DFT results

| compound | system | method | remark | result |
|---|---|---|---|---|
| densified amorphous SiO2 | reaction Si-O + H2O → Si-OH + H-O of one molecule with one Si-O bond, at one 1.63 Å bond picked as typical, with the attacked Si bonded to 4 O, and the leaving O to 2 Si at an angle of 131° to the bond | r²SCAN on r²SCAN+rVV10 geometries | barely checked against measurements; the glass is a bond-switching model; other bonds change too; probably about 0.2 eV too low, to judge by coupled cluster on molecules; includes the molecule's move from another atom, where it may react more easily; the attacked bond doesn't fully break | activation barrier ΔE‡ referenced to the molecule's most stable precursor state at the bond 1.77 eV |
| Si(100)-(2×1), with one Cl on each dimer atom | reaction Si2H6 → SiH2(SiH3)* + H* (opening one of the surface's Si-Si bonds), 1.18 nm² cell | r²SCAN+rVV10 | this method missed its lab check on barriers; a higher saddle may lie on the way; a lower, reacted state exists | surface reaction barrier starting from the adsorbed state 2.15 eV |